DFT results

[r²SCAN+rVV10] t-phase ZrO2 (space group P42/nmc), clamped to the polar phase's (101) plane at +2% biaxial strain, in its own lowest orientation: average AIM (Bader) charge of Zr = 2.70 e, average AIM (Bader) charge of O = -1.35 e